Simulation summary

r²SCAN gives W-site Zn in amorphous Ru46W28N26 (avg. over sites) (remark: not checked against measurements; a learned potential made the glass; other atoms move most in some hops; some hops end in hardly any well; only 2 sites gave a value; sites were chosen for an easy hop of the host's atom) a barrier to hop into a neighbouring W vacancy of 0.62 eV.